1. Cl-terminated Si0.5Ge0.5(100)-(2×1) (one Cl per dimer atom), Zn atom (in C2H5Zn; bonded to C, and to 2 Cl of the surface) of reacted ZnEt2 (split into C2H5ClZn (with Cl from the slab, on Cl) and C2H5 (on Ge)), surface coverage 0.82 nm⁻²: PBEsol ΔSCF on r2SCAN+rVV10 geometries (remark: not checked against measurements; one random arrangement of the alloy; other products may be lower) core-level Zn 2p3/2 binding-energy shift relative to Zn bonded to 2 C in gaseous ZnEt2 -0.55 eV